Computed values

the Al₅Si₄C₄N₅ (010) surface (Cmc2₁) was studied in r2SCAN+rVV10 (remark: from the mean of two faces 1.6 eV apart; about 0.7 eV less on a face of like energy), where its EA (semi-local DFT) equals 2.17 eV and its semilocal IP equals 5.17 eV.